According to GGA-PBEsol, a sheet of GeSe has a CBM depth below vacuum of 3.42 eV.
At the PBEsol+D3(BJ) level, an isolated sheet of Mg₃Pb₂SiCl₁₈ shows a CBM depth below vacuum of 6.25 eV.
According to GGA-PBE, an isolated sheet of MnBiSbTe₄ (biaxial in-plane strain ε = +2.4%) has a CBM depth below vacuum of 4.37 eV.
According to GGA-PBE, an isolated sheet of ordered W₀.₅Mo₀.₅S₂ (biaxial in-plane strain ε = +0.5%) has a CBM depth below vacuum of 4.22 eV.